We ran B3LYP on orthorhombic Mg7ZnO8 (magnesium zinc oxide) [Cmmm] and found that its calculated widest gap near the Fermi level is 6.092 eV and its calculated gap between filled and empty levels is 6.092 eV.